DFT results

MAX-phase GaTi$_2$N by DFT-PBEsol -> lowest plasma frequency of any direction 3.62 eV, highest plasma frequency of any direction 3.68 eV, plasma frequency along a 3.62 eV, plasma frequency along b 3.62 eV, plasma frequency along c 3.68 eV, root-mean-square Fermi velocity 3.96 10⁵ m/s
Sr21La6O26 (space group I4/mmm) by DFT-r2SCAN -> lowest plasma frequency of any direction 2.19 eV, highest plasma frequency of any direction 2.42 eV, plasma frequency along a 2.42 eV, plasma frequency along b 2.42 eV, plasma frequency along c 2.19 eV, root-mean-square Fermi velocity 4.22 10⁵ m/s
Ti$_2$O$_2$N (space group C2/m) by DFT-r2SCAN -> lowest plasma frequency of any direction 2.12 eV, highest plasma frequency of any direction 3.88 eV, plasma frequency along a 2.33 eV, plasma frequency along b 3.88 eV, plasma frequency along c 3.51 eV, root-mean-square Fermi velocity 3.96 10⁵ m/s
Ca2TiNbO6 (space group P21/c) by DFT-r2SCAN -> lowest plasma frequency of any direction 3.11 eV, highest plasma frequency of any direction 3.33 eV, resistivity times mean free path 20.7 10⁻¹⁶ Ω m², resistivity times mean free path, along the best axis 19.5 10⁻¹⁶ Ω m², resistivity times mean free path, along the worst axis 22.0 10⁻¹⁶ Ω m², root-mean-square Fermi velocity 4.19 10⁵ m/s
SnIn$_3$O$_6$ (space group Ia$\bar{3}$) by DFT-r2SCAN -> lowest plasma frequency of any direction 3.10 eV, highest plasma frequency of any direction 3.10 eV, plasma frequency along a 3.10 eV, plasma frequency along b 3.10 eV, plasma frequency along c 3.10 eV, root-mean-square Fermi velocity 7.51 10⁵ m/s
Mn2PdAl2B2 (space group Cmmm) by DFT-r2SCAN -> lowest plasma frequency of any direction 3.00 eV, highest plasma frequency of any direction 4.43 eV, plasma frequency along a 4.43 eV, plasma frequency along b 3.01 eV, plasma frequency along c 3.00 eV, root-mean-square Fermi velocity 3.82 10⁵ m/s
TiHfB$_4$ (space group P6/mmm) by DFT-r2SCAN -> lowest plasma frequency of any direction 3.78 eV, highest plasma frequency of any direction 4.37 eV, plasma frequency along a 4.37 eV, plasma frequency along b 4.37 eV, plasma frequency along c 3.78 eV, root-mean-square Fermi velocity 7.53 10⁵ m/s
rock-salt TaC (space group Fm-3m) by DFT-r2SCAN -> lowest plasma frequency of any direction 8.48 eV, highest plasma frequency of any direction 8.48 eV, plasma frequency along a 8.48 eV, plasma frequency along b 8.48 eV, plasma frequency along c 8.48 eV, root-mean-square Fermi velocity 10.10 10⁵ m/s